optPBE-vdW gives Y4CSeS2 in P2/m, monoclinic a density of states N(E) averaged over approximately E_F ± 0.4 eV of 0.294 states/eV per atom.

AM05 predicts that a Sb_Zr center in Zr2Si in I4/mcm, tetragonal (1 of 16 replaced) has a density of states N(E) averaged over approximately E_F ± 0.4 eV of 0.550 states/eV per atom.

HSE06 predicts that a neutral Zn vacancy in Ba4Mg3Zn in P4/mmm (32-atom cell) has a density of states N(E) averaged over approximately E_F ± 0.4 eV of 0.825 states/eV per atom.

r2SCAN predicts that a Sn_Al center in SrGa2Al in Pnma, orthorhombic (1 of 8 replaced) has a density of states N(E) averaged over approximately E_F ± 0.4 eV of 0.259 states/eV per atom.

PBEsol gives BaNi3Ga2 in P-1, triclinic a density of states N(E) averaged over approximately E_F ± 0.4 eV of 0.677 states/eV per atom.

r2SCAN gives an Al_Ni center (site 2 of 3) in Fe3Pt2Ni5 in P4/mmm, tetragonal (20% Al substitution) a density of states N(E) averaged over approximately E_F ± 0.4 eV of 0.780 states/eV per atom, a spin polarization near the Fermi level of -55.64 %, a total magnetization of the cell of 11.62 μ_B and a largest atomic spin magnetic moment of 3.076 μ_B.

HSE06 predicts that Zr14VNi12Al3 in P4/m, tetragonal has a density of states N(E) averaged over approximately E_F ± 0.4 eV of 0.521 states/eV per atom, a spin polarization near the Fermi level of 0.06 % and a largest atomic spin magnetic moment of 2.760 μ_B.

r2SCAN gives a neutral Sn-on-In antisite (site 2 of 4) in In9Sn2Bi in P4/mmm (24-atom cell) a density of states N(E) averaged over approximately E_F ± 0.4 eV of 0.477 states/eV per atom.

r2SCAN gives a V_Ni^{0} center (10-fold site) in YFe4Ni8 in C2/m, monoclinic (26-atom supercell) a density of states N(E) averaged over approximately E_F ± 0.4 eV of 0.751 states/eV per atom, a spin polarization near the Fermi level of -55.36 %, a total magnetization of the cell of 32.55 μ_B and a largest atomic spin magnetic moment of 2.978 μ_B.

r2SCAN+rVV10 predicts that a Mn_Ti center (site 4 of 4) in Ti4Ru2NiAl9 in P4mm, tetragonal (1 of 8 replaced) (remark: doubtful: the cells may be in different spin or electronic states, so their differences needn't come from the stated change) has a density of states N(E) averaged over approximately E_F ± 0.4 eV of 0.581 states/eV per atom, a spin polarization near the Fermi level of 2.40 % and a total magnetization of the cell of 6.072 μ_B.

r2SCAN-L gives Y2Ir2O7 in Fd-3m a density of states N(E) averaged over approximately E_F ± 0.4 eV of 0.460 states/eV per atom.

r2SCAN+SOC predicts that a V_Ta^{0} center in Ta2Mo2C3 in P-1, triclinic (28-atom supercell) has a density of states N(E) averaged over approximately E_F ± 0.4 eV of 0.348 states/eV per atom.

SG4 predicts that Zr5TiSi4 in P4/m has a density of states N(E) averaged over approximately E_F ± 0.4 eV of 0.761 states/eV per atom and a mixing energy relative to Ti3Si2 and Zr3Si2 in the P4/mbm structure of 4.256 meV per atom.

HSE06 predicts that a V_Ge^{0} center in Ti2NbGe2 in P4/mbm, tetragonal (40-atom supercell) has a density of states N(E) averaged over approximately E_F ± 0.4 eV of 0.449 states/eV per atom.

HSE12s+SOC gives a Hf_V center (site 2 of 2) in V2WMoSi8 in P2/m, monoclinic (1 of 4 replaced) a density of states N(E) averaged over approximately E_F ± 0.4 eV of 0.244 states/eV per atom.

PBEsol gives a Bi_Pd center in PdSnF6 in P-31c, trigonal (16.7% Bi substitution) (remark: doubtful: the average over energy may be far from the value at the Fermi level itself, and can even change the other way) a density of states N(E) averaged over approximately E_F ± 0.4 eV of 0.496 states/eV per atom.

HSE06 gives Pd4Au2Ag in P1, triclinic a density of states N(E) averaged over approximately E_F ± 0.4 eV of 0.643 states/eV per atom.

r2SCAN+rVV10 predicts that Mn2FePtNi6Pd2 in P1, triclinic has a density of states N(E) averaged over approximately E_F ± 0.4 eV of 0.531 states/eV per atom, a spin polarization near the Fermi level of -41.95 % and a largest atomic spin magnetic moment of 3.844 μ_B.

LAK predicts that Sr2Pt3GaSi4 in C222, orthorhombic has a density of states N(E) averaged over approximately E_F ± 0.4 eV of 0.341 states/eV per atom.

HSE06 predicts that Sc5C in R-3m, rhombohedral has a density of states N(E) averaged over approximately E_F ± 0.4 eV of 0.921 states/eV per atom.

HSE06 gives a neutral Ni vacancy (site 1 of 2) in Ni2GaGeO6 in R3 (40-atom cell) a density of states N(E) averaged over approximately E_F ± 0.4 eV of 0.048 states/eV per atom, a spin polarization near the Fermi level of 100 %, a total magnetization of the cell of 8 μ_B and a largest atomic spin magnetic moment of 1.610 μ_B.

r2SCAN predicts that an In_i^{0} center in HfZr6In in P-6m2, hexagonal (24-atom supercell) has a density of states N(E) averaged over approximately E_F ± 0.4 eV of 0.969 states/eV per atom.

HSE06 gives a Ca_Mg center (next to 2 Ag, 6 Au and 6 Mg) in Mg3Au2Ag2 in C2/m, monoclinic (1 of 12 replaced) a density of states N(E) averaged over approximately E_F ± 0.4 eV of 0.250 states/eV per atom.

HSE06 gives a Cd_In center in PdAu3In in C2/c, monoclinic (1 of 6 replaced) a density of states N(E) averaged over approximately E_F ± 0.4 eV of 0.236 states/eV per atom.

optB88-vdW gives a H_i^{0} center in NiSn2 in Fm-3m, cubic (24-atom supercell) a density of states N(E) averaged over approximately E_F ± 0.4 eV of 0.445 states/eV per atom.

HSE06 predicts that Na substituting for In in rock-salt InAs in Fm-3m (1 in 16) has a density of states N(E) averaged over approximately E_F ± 0.4 eV of 0.469 states/eV per atom.

PBEsol predicts that a Ge_Al center in Au6CuAl2 in Fmmm, orthorhombic (1 of 6 replaced) has a density of states N(E) averaged over approximately E_F ± 0.4 eV of 0.304 states/eV per atom.

rev-vdW-DF2 predicts that Ni10Si2Se3S in Amm2 has a density of states N(E) averaged over approximately E_F ± 0.4 eV of 0.582 states/eV per atom and a mixing energy relative to Ni5SiSe2 and Ni5SiS2 in the I4/mmm structure of -0.481 meV per atom.

PBEsol predicts that Hf2Ni in I4/mcm, tetragonal has a density of states N(E) averaged over approximately E_F ± 0.4 eV of 1.115 states/eV per atom.

r2SCAN predicts that LaAl2Sn2 in Fmmm has a density of states N(E) averaged over approximately E_F ± 0.4 eV of 0.618 states/eV per atom.

PBEsol gives a Ca_Pd center (site 2 of 2) in TiAl3-type Pd3In in I4/mmm, tetragonal (1 of 24 replaced) a density of states N(E) averaged over approximately E_F ± 0.4 eV of 0.446 states/eV per atom.

PBEsol gives Ga substituting for Mn in EuCu3Mn4O12 in Im-3 (1 in 8) (remark: not the ground state) a density of states N(E) averaged over approximately E_F ± 0.4 eV of 0.491 states/eV per atom, a spin polarization near the Fermi level of 67.20 %, a total magnetization of the cell of 27.71 μ_B and a largest atomic spin magnetic moment of 6.236 μ_B.